Relaxed structures from a DFT study of Zn on Hf's site near the interface of amorphous HfO2 on amorphous InGa3Zn2O8

They can include metastable forms and reference structures, such as a clean host or a free molecule. Learned potentials proposed many of the starting structures, and made any amorphous part.

A periodic cell (Ga30Hf39In10O160Zn21, charge +1, net moment 1 μB), relaxed in r2SCAN:
260
Lattice="11 0 0 0 11 0 0 0 25.96" pbc="T T T"
O 6.184 8.564 0.102
Ga 0.862 4.84 0.162
O 0.621 1.325 0.38
Ga 1.819 9.332 0.537
O 4.274 0.021 0.643
O 4.537 5.486 0.822
Zn 4.747 1.924 0.928
O 0.429 8.121 0.886
O 3.431 8.44 0.93
O 10.281 5.825 0.955
In 9.741 2.398 1.078
O 7.627 9.917 1.248
O 1.873 5.523 1.641
Zn 7.243 0.831 1.687
O 7.166 5.81 1.728
Zn 7.041 7.882 1.743
In 9.821 9.74 1.788
O 1.085 10.369 1.939
Ga 4.518 9.729 2.005
Ga 1.428 1.284 2.11
O 3.17 2.039 2.175
O 6.203 2.555 2.186
Zn 5.767 4.474 2.187
Ga 0.521 6.755 2.264
O 8.955 7.766 2.33
O 9.298 0.769 2.426
O 0.594 3.019 2.382
In 3.476 6.821 2.442
O 8.887 3.675 2.548
Ga 8.899 5.569 2.528
Zn 2.634 3.847 2.696
O 5.254 8.032 2.861
O 5.804 0.005 2.959
O 1.702 7.831 3.182
O 4.233 4.927 3.378
O 10.596 5.769 3.545
O 3.397 10.129 3.454
Zn 4.089 0.983 3.653
Zn 7.588 2.785 3.656
Ga 1.559 9.655 3.708
Ga 0.17 4.043 3.887
O 10.295 9.602 3.965
O 1.176 0.738 4.056
O 8.189 6.008 4.296
In 10.086 0.742 4.467
In 9.036 7.93 4.481
Ga 6.742 10.621 4.469
O 1.903 4.259 4.571
Ga 5.44 7.853 4.714
O 7.09 8.861 4.735
O 8.019 0.967 4.914
O 3.478 6.911 4.892
O 10.237 2.928 5.018
O 6.606 3.522 5.106
O 3.704 1.913 5.247
Ga 3.461 5.062 5.167
Ga 7.212 5.161 5.549
O 1.645 9.346 5.589
O 5.883 6.398 5.718
O 5.891 0.224 5.992
In 1.913 1.206 5.994
Ga 2.763 8.037 6.134
Zn 5.047 2.879 6.156
O 9.743 7.872 6.444
O 4.584 8.682 6.371
O 10.792 0.298 6.536
Zn 0.012 9.299 6.643
Ga 7.463 1.119 6.753
Ga 10.446 3.36 6.787
O 4.059 4.5 6.847
Ga 4.747 10.378 7.117
O 1.053 2.603 7.308
O 10.538 5.106 7.29
O 7.935 5.173 7.275
O 3.043 0.018 7.409
Zn 5.66 7.21 7.408
O 6.291 2.311 7.588
O 9.068 2.291 7.553
Ga 9.133 6.586 7.606
O 2.034 7.421 7.709
O 8.291 10.743 7.775
Ga 9.923 0.595 8.19
Zn 0.943 5.851 8.249
O 7.404 7.629 8.225
O 0.393 9.803 8.644
In 7.696 3.596 8.674
O 5.752 10.417 8.662
Ga 4.205 4.65 8.778
Ga 7.463 9.4 8.84
O 4.553 6.644 8.89
Ga 2.192 10.32 8.892
Zn 1.772 2.618 9.009
Zn 5.449 1.561 9.194
O 3.791 2.83 9.161
O 10.205 6.872 9.202
Ga 2.852 7.37 9.441
O 6.011 4.607 9.594
O 2.381 5.437 9.578
O 3.455 9.162 9.588
O 1.953 0.752 9.977
O 9.904 0.994 10.018
Ga 10.731 8.661 9.992
O 7.157 2.029 10.089
O 8.961 9.309 10.101
In 6.335 6.628 10.182
O 8.862 4.141 10.441
O 6.446 8.813 10.473
O 1.342 7.81 10.595
Ga 4.902 9.894 10.588
Ga 9.566 5.85 10.675
O 4.844 0.725 10.806
O 1.184 3.124 10.761
Ga 8.314 0.918 11.009
Zn 0.477 0.415 11.125
In 3.273 2.012 11.237
O 8.159 6.846 11.192
Ga 1.858 4.807 11.411
Zn 7.221 3.477 11.556
O 3.569 4.05 11.679
O 10.982 5.294 11.683
Ga 7.989 8.796 11.666
O 0.07 9.579 11.848
O 5.075 6.73 11.872
In 10.282 3.135 12.036
O 7.724 10.653 12.203
O 4.617 9.476 12.378
O 8.334 2.095 12.489
Ga 4.737 5.095 12.547
Ga 1.126 8.024 12.489
O 10.967 1.272 12.791
O 2.111 6.307 12.82
O 2.804 0.916 12.932
O 6.251 4.168 12.973
Zn 5.706 8.083 13.169
O 1.278 3.688 13.332
O 10.587 7.383 13.405
O 7.608 8.223 13.366
Zn 10.366 10.407 13.46
Zn 3.452 10.21 13.634
O 9.704 4.186 13.821
Hf 0.256 5.496 13.885
O 2.127 8.625 14.018
Hf 7.398 0.804 14.093
Hf 1.535 1.899 14.124
O 4.314 5.258 14.39
Zn 8.948 7.436 14.571
O 5.708 2.036 14.703
Hf 3.175 6.929 14.72
O 8.921 10.674 14.722
O 4.924 7.966 14.929
O 0.555 10.844 15.034
Hf 5.766 4.028 15.057
O 8.432 2.129 15.332
O 6.12 10.614 15.254
O 1.664 5.671 15.378
O 2.99 2.414 15.502
O 3.303 10.561 15.526
O 7.358 5.058 15.602
O 10.079 5.938 15.621
O 0.328 2.256 15.736
Hf 9.159 4.063 15.839
Hf 9.925 0.859 16.101
Hf 4.588 0.99 16.116
O 7.953 7.891 16.157
Hf 1.551 9.476 16.164
Hf 6.162 8.87 16.437
O 2.701 7.699 16.592
O 10.986 8.112 16.697
O 5.408 3.969 17.037
O 10.963 4.14 17.093
Hf 0.69 6.215 17.108
Hf 1.813 3.007 17.159
O 5.471 7.188 17.532
O 10.133 10.389 17.48
O 5.944 1.216 17.597
O 8.442 4.287 17.744
Hf 6.855 5.635 17.823
Hf 9.133 8.501 17.755
O 3.492 1.889 17.886
O 9.51 1.855 17.864
O 4.933 9.722 17.914
O 7.49 9.71 17.888
O 2.132 10.112 17.886
O 2.188 4.84 18.026
Hf 3.675 8.093 18.446
O 1.033 1.777 18.538
O 8.228 6.864 18.704
Hf 5.27 2.847 18.802
Hf 10.052 3.669 18.932
O 10.741 5.784 18.929
O 1.65 7.519 18.983
Hf 10.082 0.436 19.233
Hf 6.412 10.957 19.218
Hf 2.683 0.503 19.32
O 6.111 4.763 19.455
O 10.126 8.453 19.555
O 3.847 6.478 19.685
O 6.918 2.104 19.786
Hf 1.776 5.633 19.947
O 4.635 0.945 19.973
O 3.239 9.436 20.083
O 8.374 10.816 20.102
O 0.771 10.805 20.183
O 0.738 3.904 20.327
O 8.876 4.554 20.327
O 9.87 2.09 20.438
O 4.183 3.461 20.426
Hf 9.461 6.529 20.491
Hf 0.967 8.787 20.531
O 6.147 9.758 20.913
O 2.366 1.617 21.102
Hf 4.741 5.338 21.197
Hf 7.565 3.295 21.277
O 0.406 6.8 21.284
O 8.038 7.694 21.356
Hf 0.561 2.269 21.519
O 2.664 5.624 21.764
Hf 8.114 9.649 21.79
Hf 4.38 9.064 21.885
O 10.286 9.46 21.94
Hf 4.192 2.027 22.006
O 6.625 4.935 22.045
O 5.29 7.181 22.05
O 2.277 8.462 22.155
O 6.207 2.174 22.494
O 4.224 10.996 22.491
O 9.114 5.783 22.579
O 8.689 2.807 22.891
O 4.231 3.997 22.891
Hf 7.196 6.731 23.01
O 0.5 3.463 23.113
Hf 1.653 6.795 23.122
O 0.43 0.935 23.217
O 7.127 8.775 23.461
O 8.685 10.772 23.463
Hf 9.686 4.324 23.819
Hf 10.681 10.152 23.751
O 3.157 1.718 23.991
O 0.329 8.208 24.003
O 4.302 8.985 23.961
Hf 7.058 2.248 24.397
O 0.271 5.788 24.51
O 3.05 6.383 24.486
Hf 3.928 10.846 24.545
O 5.714 6.008 24.615
O 6.067 0.361 24.658
Hf 1.283 2.165 24.66
Hf 4.107 4.578 24.757
O 8.348 6.798 24.845
O 1.897 10.298 24.947
O 8.039 3.984 25.007
Hf 7.482 9.994 25.078
Zn 4.548 7.584 25.238
O 5.411 3.041 25.38
Hf 10.16 7.353 25.399
O 10.661 3.482 25.514
O 2.321 3.817 25.472
O 9.596 9.461 25.508
Zn 7.193 5.492 25.814
O 8.167 1.306 25.892

A periodic cell (Ga30Hf39In10O160Zn21, charge +2), relaxed in r2SCAN:
260
Lattice="11 0 0 0 11 0 0 0 25.96" pbc="T T T"
O 6.543 8.371 0.069
Ga 0.838 4.823 0.2
O 0.618 1.279 0.378
Ga 1.911 9.273 0.524
O 4.187 0.072 0.595
O 4.563 5.419 0.804
O 3.572 8.442 0.844
Zn 4.689 1.956 0.876
O 0.478 8.094 0.902
O 10.23 5.838 1.041
O 6.52 9.554 1.005
In 9.757 2.299 1.094
Zn 7.215 0.94 1.697
O 1.834 5.471 1.668
O 7.248 5.687 1.714
In 10.049 9.724 1.844
Ga 4.67 9.748 1.914
O 1.217 10.335 1.94
Zn 7.014 7.616 2.03
Ga 1.479 1.279 2.111
Zn 5.705 4.463 2.144
O 3.19 2.061 2.184
O 6.126 2.562 2.215
Ga 0.58 6.732 2.328
In 3.573 6.714 2.25
O 8.899 7.992 2.279
O 9.254 0.629 2.386
O 0.581 2.969 2.396
Ga 8.949 5.382 2.526
O 8.878 3.52 2.576
Zn 2.705 3.859 2.731
O 5.971 0.022 2.926
O 5.257 7.934 2.877
O 1.852 7.812 3.116
O 4.265 4.937 3.446
O 3.576 10.139 3.409
Zn 4.194 1.018 3.62
O 10.613 5.729 3.572
Zn 7.529 2.742 3.698
Ga 1.768 9.63 3.701
Ga 0.243 4.005 3.92
O 1.236 0.707 4.035
O 10.357 9.578 4.028
O 8.177 6.014 4.207
In 10.133 0.726 4.469
In 9.033 7.935 4.456
Ga 6.804 10.593 4.493
O 1.952 4.231 4.596
Ga 5.365 7.819 4.738
O 7.069 8.819 4.719
O 8.069 0.961 4.915
O 10.289 2.902 5.035
O 3.492 6.926 4.986
O 3.763 1.888 5.237
O 6.637 3.523 5.153
Ga 3.495 5.085 5.198
Ga 7.248 5.178 5.53
O 1.731 9.354 5.572
O 5.919 6.396 5.739
O 5.941 0.227 5.99
In 1.957 1.205 5.985
Zn 5.063 2.885 6.182
Ga 2.8 8.047 6.225
O 9.775 7.857 6.409
O 4.621 8.696 6.417
O 10.837 0.296 6.518
Zn 0.035 9.306 6.549
Ga 7.518 1.126 6.765
Ga 10.485 3.346 6.806
O 4.074 4.49 6.872
Ga 4.789 10.401 7.128
O 7.986 5.18 7.248
O 1.096 2.587 7.311
O 10.58 5.094 7.312
O 3.078 0.031 7.417
Zn 5.709 7.22 7.424
O 6.321 2.308 7.596
O 9.101 2.276 7.558
Ga 9.171 6.595 7.601
O 2.022 7.462 7.77
O 8.338 10.73 7.766
Ga 9.982 0.553 8.199
O 7.446 7.635 8.238
Zn 0.964 5.858 8.289
O 0.396 9.845 8.633
In 7.733 3.61 8.659
O 5.793 10.443 8.672
Ga 4.235 4.664 8.793
Ga 7.489 9.411 8.848
O 4.575 6.653 8.895
Ga 2.212 10.333 8.895
Zn 1.804 2.624 9.015
Zn 5.484 1.568 9.202
O 3.821 2.845 9.181
O 10.229 6.893 9.2
Ga 2.881 7.388 9.479
O 6.05 4.619 9.599
O 2.407 5.459 9.608
O 3.481 9.182 9.599
O 1.982 0.762 9.987
O 9.93 1.005 10.022
Ga 10.751 8.688 9.985
O 7.19 2.045 10.082
O 8.98 9.325 10.114
In 6.357 6.644 10.191
O 8.883 4.162 10.435
O 6.464 8.827 10.479
O 1.355 7.844 10.607
Ga 4.923 9.912 10.614
Ga 9.582 5.874 10.669
O 4.88 0.746 10.815
O 1.19 3.138 10.757
Ga 8.339 0.927 11.006
Zn 0.502 0.44 11.135
In 3.305 2.018 11.242
O 8.179 6.863 11.204
Ga 1.869 4.812 11.421
Zn 7.219 3.491 11.536
O 3.575 4.055 11.695
O 10.996 5.319 11.681
Ga 8.002 8.808 11.676
O 5.082 6.746 11.867
O 0.084 9.611 11.858
In 10.282 3.157 12.012
O 7.737 10.67 12.205
O 4.622 9.486 12.392
O 8.336 2.115 12.483
Ga 4.748 5.113 12.537
Ga 1.13 8.059 12.496
O 10.965 1.301 12.796
O 2.115 6.338 12.831
O 2.807 0.936 12.94
O 6.262 4.183 12.966
Zn 5.707 8.098 13.179
O 1.284 3.72 13.325
O 10.587 7.413 13.404
O 7.609 8.241 13.376
Zn 10.356 10.43 13.457
Zn 3.461 10.23 13.636
O 9.706 4.207 13.808
Hf 0.252 5.525 13.872
O 2.127 8.651 14.036
Hf 7.393 0.821 14.08
Hf 1.53 1.932 14.11
O 4.311 5.275 14.38
Zn 8.939 7.46 14.569
O 5.7 2.048 14.68
Hf 3.168 6.939 14.716
O 8.912 10.696 14.725
O 4.917 7.982 14.941
Hf 5.755 4.04 15.036
O 0.538 10.852 15.04
O 8.426 2.155 15.323
O 6.113 10.638 15.268
O 1.652 5.686 15.375
O 2.988 2.447 15.497
O 3.307 10.585 15.531
O 7.335 5.091 15.594
O 10.059 5.977 15.606
O 0.337 2.258 15.737
Hf 9.134 4.097 15.809
Hf 9.914 0.879 16.096
Hf 4.575 1.032 16.102
O 7.934 7.925 16.154
Hf 1.549 9.496 16.151
Hf 6.145 8.896 16.437
O 2.678 7.707 16.596
O 10.972 8.144 16.697
O 5.394 3.949 17.014
Hf 1.795 3.027 17.144
O 10.937 4.164 17.061
Hf 0.673 6.246 17.089
O 5.436 7.197 17.531
O 10.105 10.417 17.491
O 5.907 1.221 17.611
O 8.418 4.3 17.721
Hf 6.828 5.649 17.799
Hf 9.119 8.529 17.753
O 3.456 1.912 17.89
O 9.484 1.876 17.865
O 7.47 9.728 17.904
O 2.137 10.133 17.883
O 2.158 4.853 18.027
O 4.928 9.715 17.958
Hf 3.644 8.109 18.439
O 0.99 1.817 18.545
O 8.212 6.875 18.674
Hf 5.234 2.866 18.801
Hf 10.033 3.679 18.899
O 10.728 5.793 18.907
O 1.621 7.528 18.985
Hf 10.064 0.467 19.233
Hf 6.382 10.968 19.229
Hf 2.631 0.536 19.324
O 6.035 4.795 19.413
O 10.106 8.468 19.562
O 3.797 6.481 19.69
O 6.881 2.108 19.797
Hf 1.747 5.637 19.935
O 4.585 0.957 19.981
O 3.188 9.426 20.101
O 8.361 10.831 20.105
O 0.746 10.809 20.165
O 0.68 3.938 20.348
O 8.81 4.559 20.254
O 4.13 3.477 20.418
Hf 9.448 6.522 20.447
O 9.804 2.122 20.468
Hf 0.955 8.797 20.542
O 6.145 9.786 20.951
O 2.291 1.669 21.109
Hf 4.726 5.335 21.189
Hf 7.603 3.261 21.282
O 0.387 6.805 21.282
O 8.04 7.697 21.308
Hf 0.49 2.33 21.564
O 2.651 5.634 21.778
Hf 8.14 9.632 21.761
Hf 4.36 9.074 21.868
Hf 4.131 2.046 21.999
O 6.615 4.904 21.988
O 5.298 7.197 21.975
O 10.306 9.485 21.963
O 2.232 8.458 22.206
O 4.135 0.01 22.451
O 6.16 2.2 22.484
O 9.095 5.702 22.461
O 4.211 4.041 22.903
Hf 7.169 6.682 22.945
O 8.639 2.839 22.967
Hf 1.572 6.795 23.143
O 0.397 0.945 23.239
O 0.408 3.508 23.165
O 7.222 8.726 23.459
O 8.687 10.784 23.47
Hf 10.673 10.156 23.785
Hf 9.571 4.41 23.947
O 4.375 9.014 23.932
O 3.088 1.723 23.966
O 0.2 8.183 24.05
Hf 7.004 2.22 24.382
O 5.763 6.061 24.464
O 2.995 6.402 24.483
Hf 3.859 10.856 24.504
O 6.005 0.335 24.556
O 0.227 5.802 24.597
Hf 1.238 2.211 24.662
O 8.456 6.472 24.728
Hf 4.101 4.66 24.854
O 1.859 10.206 24.911
Hf 7.456 10.027 24.987
O 7.986 3.869 25.148
Zn 4.558 7.557 25.138
O 5.365 3.02 25.331
O 2.296 3.828 25.459
Hf 10.077 7.351 25.494
O 10.619 3.476 25.575
O 9.467 9.453 25.634
Zn 7.049 5.442 25.794
O 8.062 1.135 25.918

A periodic cell (Ga30Hf39In10O160Zn21), relaxed in r2SCAN:
260
Lattice="11 0 0 0 11 0 0 0 25.96" pbc="T T T"
O 6.542 8.375 0.081
Ga 0.842 4.828 0.181
O 0.617 1.277 0.379
Ga 1.91 9.272 0.524
O 4.18 0.072 0.6
O 4.563 5.422 0.805
O 3.569 8.443 0.845
Zn 4.69 1.955 0.87
O 0.471 8.101 0.902
O 10.228 5.843 1.039
O 6.516 9.568 1.007
In 9.759 2.3 1.089
Zn 7.215 0.941 1.688
O 1.828 5.469 1.658
O 7.247 5.68 1.716
In 10.047 9.727 1.837
Ga 4.667 9.748 1.914
O 1.22 10.336 1.941
Zn 7.012 7.61 2.022
Ga 1.482 1.276 2.112
Zn 5.698 4.458 2.134
O 3.191 2.06 2.182
O 6.132 2.561 2.207
In 3.576 6.707 2.24
Ga 0.579 6.731 2.319
O 8.894 7.998 2.281
O 9.256 0.632 2.388
O 0.581 2.962 2.398
Ga 8.949 5.388 2.523
O 8.888 3.525 2.573
Zn 2.699 3.859 2.721
O 5.967 0.028 2.92
O 5.257 7.935 2.876
O 1.853 7.808 3.108
O 4.258 4.933 3.439
O 3.573 10.137 3.412
Zn 4.193 1.017 3.626
O 10.616 5.73 3.568
Zn 7.534 2.747 3.689
Ga 1.762 9.625 3.704
Ga 0.237 4.003 3.915
O 1.24 0.708 4.039
O 10.367 9.58 4.015
O 8.185 6.023 4.205
In 10.14 0.724 4.477
In 9.04 7.941 4.457
Ga 6.808 10.596 4.481
O 1.944 4.234 4.586
Ga 5.365 7.822 4.737
O 7.075 8.824 4.708
O 8.075 0.96 4.914
O 10.286 2.905 5.036
O 3.493 6.918 4.982
O 6.615 3.554 5.105
O 3.759 1.908 5.229
Ga 3.491 5.076 5.19
Ga 7.252 5.183 5.525
O 1.723 9.333 5.569
O 5.936 6.412 5.742
O 5.93 0.229 5.964
In 1.966 1.22 5.991
Zn 5.075 2.889 6.178
Ga 2.802 8.036 6.226
O 9.78 7.861 6.408
O 4.618 8.693 6.4
O 10.854 0.297 6.52
Zn 0.048 9.302 6.586
Ga 7.513 1.105 6.768
Ga 10.488 3.357 6.81
O 4.08 4.498 6.858
Ga 4.795 10.396 7.12
O 8 5.171 7.237
O 1.101 2.602 7.306
O 10.589 5.108 7.303
O 3.078 0.02 7.404
Zn 5.712 7.228 7.431
O 6.347 2.31 7.563
O 9.122 2.277 7.562
Ga 9.164 6.604 7.606
O 2.02 7.463 7.77
O 8.361 10.719 7.751
Ga 9.986 0.566 8.202
O 7.458 7.636 8.23
Zn 0.952 5.866 8.317
O 0.401 9.842 8.636
O 5.828 10.421 8.623
In 7.728 3.6 8.659
Ga 4.233 4.665 8.784
O 4.567 6.655 8.885
Ga 7.481 9.412 8.852
Ga 2.222 10.338 8.899
Zn 1.801 2.652 9.021
Zn 5.492 1.541 9.182
O 3.8 2.867 9.163
O 10.233 6.902 9.198
Ga 2.878 7.393 9.486
O 6.047 4.625 9.571
O 2.398 5.471 9.624
O 3.49 9.183 9.585
O 1.974 0.774 9.975
O 9.931 0.995 10.028
Ga 10.744 8.706 10.005
O 7.205 2.054 10.074
O 8.969 9.329 10.127
In 6.346 6.639 10.201
O 8.886 4.169 10.43
O 6.446 8.826 10.478
O 1.354 7.857 10.61
Ga 9.577 5.88 10.669
Ga 4.896 9.896 10.685
O 4.87 0.718 10.793
O 1.146 3.149 10.751
Ga 8.331 0.934 11.007
Zn 0.509 0.465 11.146
In 3.335 1.999 11.219
O 8.172 6.863 11.187
Ga 1.857 4.8 11.436
Zn 7.222 3.478 11.535
O 3.559 4.028 11.704
O 10.991 5.34 11.688
Ga 7.972 8.807 11.69
O 5.08 6.704 11.863
O 0.098 9.625 11.858
In 10.272 3.163 12.016
O 7.705 10.683 12.201
O 4.544 9.393 12.401
O 8.349 2.112 12.492
Ga 4.741 5.084 12.534
Ga 1.143 8.063 12.503
O 10.972 1.31 12.812
O 2.119 6.342 12.832
O 2.804 0.946 12.932
O 6.254 4.152 12.968
Zn 5.702 8.069 13.206
O 1.286 3.74 13.322
O 10.594 7.43 13.406
O 7.605 8.245 13.381
Zn 10.368 10.428 13.461
Zn 3.468 10.233 13.643
O 9.708 4.218 13.807
Hf 0.247 5.544 13.875
Hf 7.398 0.817 14.078
Hf 1.547 1.954 14.101
O 2.112 8.642 14.065
O 4.306 5.263 14.379
Zn 8.918 7.464 14.553
O 5.708 2.043 14.686
Hf 3.175 6.941 14.721
O 8.918 10.7 14.721
Hf 5.751 4.036 15.04
O 4.912 7.964 14.977
O 0.535 10.837 15.048
O 8.437 2.158 15.325
O 6.118 10.634 15.276
O 1.653 5.687 15.377
O 3.004 2.46 15.495
O 3.305 10.591 15.537
O 7.33 5.089 15.59
O 10.061 5.981 15.611
O 0.359 2.247 15.739
Hf 9.133 4.105 15.807
Hf 9.922 0.88 16.093
Hf 4.583 1.024 16.105
O 7.934 7.922 16.163
Hf 1.556 9.491 16.156
Hf 6.146 8.884 16.446
O 2.684 7.696 16.612
O 10.979 8.142 16.71
O 5.396 3.949 17.02
Hf 1.802 3.027 17.147
O 10.941 4.158 17.06
Hf 0.676 6.242 17.093
O 10.095 10.414 17.487
O 5.914 1.22 17.61
O 5.455 7.189 17.557
O 8.425 4.293 17.716
Hf 6.832 5.639 17.815
Hf 9.117 8.522 17.752
O 3.461 1.909 17.888
O 9.494 1.87 17.865
O 7.471 9.723 17.915
O 2.12 10.151 17.885
O 2.16 4.85 18.03
O 4.924 9.708 17.964
Hf 3.662 8.082 18.451
O 1 1.821 18.553
O 8.22 6.868 18.681
Hf 5.242 2.861 18.805
Hf 10.035 3.677 18.898
O 10.729 5.794 18.911
O 1.625 7.535 18.991
Hf 10.065 0.458 19.231
Hf 6.38 10.966 19.224
Hf 2.641 0.535 19.323
O 6.06 4.771 19.427
O 10.104 8.477 19.565
O 3.798 6.461 19.69
O 6.888 2.106 19.791
Hf 1.75 5.651 19.946
O 4.591 0.958 19.977
O 3.194 9.427 20.101
O 8.36 10.834 20.109
O 0.748 10.816 20.176
O 0.687 3.937 20.348
O 8.825 4.551 20.261
O 4.138 3.476 20.428
O 9.819 2.113 20.459
Hf 9.442 6.518 20.454
Hf 0.954 8.801 20.536
O 6.141 9.788 20.953
O 2.306 1.666 21.117
Hf 4.696 5.336 21.214
Hf 7.583 3.281 21.269
O 0.373 6.822 21.283
O 8.03 7.699 21.307
Hf 0.502 2.327 21.547
O 2.613 5.64 21.784
Hf 8.13 9.632 21.756
Hf 4.357 9.081 21.867
Hf 4.141 2.066 22.014
O 6.605 4.916 21.991
O 5.285 7.203 21.982
O 10.293 9.494 21.962
O 2.225 8.476 22.209
O 4.14 0.015 22.462
O 6.176 2.182 22.482
O 9.094 5.725 22.485
O 8.642 2.841 22.945
O 4.208 4.016 22.921
Hf 7.173 6.682 22.949
Hf 1.581 6.798 23.128
O 0.399 0.941 23.238
O 0.408 3.499 23.16
O 7.208 8.736 23.457
O 8.68 10.788 23.473
Hf 10.666 10.157 23.779
Hf 9.579 4.406 23.913
O 4.37 9.011 23.94
O 3.087 1.718 23.985
O 0.19 8.189 24.047
Hf 7.012 2.222 24.367
O 5.755 6.054 24.461
O 2.99 6.396 24.487
Hf 3.861 10.852 24.506
O 6.007 0.338 24.569
O 0.224 5.804 24.589
Hf 1.236 2.208 24.659
Hf 4.106 4.645 24.825
O 8.426 6.522 24.758
O 1.859 10.205 24.913
Hf 7.453 10.024 24.985
O 7.99 3.883 25.119
Zn 4.551 7.543 25.133
O 5.379 3.017 25.337
O 2.295 3.822 25.458
Hf 10.071 7.35 25.485
O 10.618 3.479 25.571
O 9.463 9.461 25.638
Zn 7.05 5.441 25.79
O 8.073 1.146 25.917
